Within WC, a substitutional Cd impurity at the In site (Cd_{In}) in BiInMg₂ (space group Pmmn, no. 59) (1/8 substitution) (remark: doubtful: it includes the strain energy of another functional's geometry) is found to have a ΔE_sub of 0.0 eV.

A substitutional Ni impurity at the Pd site (Ni_{Pd}) in Al₃PdRh₂ (space group P4/mmm, no. 123) (1/4 substitution) was studied in LAK (remark: doubtful: it includes the strain energy of another functional's geometry), where its ΔE_sub equals 0.5 eV.